crystal, case, theory, distance from Na to O (the 4th to 5th nearest O) [Å], stretching force constant between Na and O (the 4th to 5th nearest O) [eV/Å²], distance from Na to O (the 6th nearest O) [Å], stretching force constant between Na and O (the 6th nearest O) [eV/Å²], distance from Na to O (the 7th nearest O) [Å], stretching force constant between Na and O (the 7th nearest O) [eV/Å²]
m-hafnia, "Na substitutional on Hf (NaHf), charge -3", GGA-PBEsol, 2.33, 0.9, 2.36, 0.6, 2.41, 0.3